First-principles data

1. a-InGaZnO$_4$ (low density, 4.75 g/cc), Ga atom (neighbours O at 1.81, 1.85, 1.89 and 1.91 Å; nearest metal In at 2.83 Å; 3.72 Å from the defect) at an O vacancy (charge +1; the missing O was bonded to 2 In and 1 Ga; nearest metals In at 1.8 Å, Ga at 2.0 Å, Zn at 3.0 Å, In at 3.1 Å and Ga at 3.4 Å): HSE06 on r2SCAN geometries (remark: a learned potential made the glass; this form is never the stable one in HSE06) site-projected s spin magnetisation (PAW sphere) -0.001 electrons, p-orbital spin population in the atom's PAW sphere -0.002 electrons, net spin of d character in the atom's projector augmented-wave sphere -0.001 electrons
2. amorphous Ga$_2$O$_3$, O atom (neighbours Ga at 1.83 Å (which has 4 O), Ga at 1.84 Å (3 O), Ga at 1.92 Å (5 O); 2.9 Å from the defect) at an O vacancy (charge +1; the missing O was bonded to 3 Ga; nearest metals Ga at 1.7 Å, Ga at 2.1 Å, Ga at 2.4 Å, Ga at 3.2 Å and Ga at 3.4 Å): HSE06 on r2SCAN geometries (remark: a learned potential made the glass; this form is never the stable one in HSE06) site-projected s spin magnetisation (PAW sphere) 0.010 electrons, p-orbital spin population in the atom's PAW sphere 0.038 electrons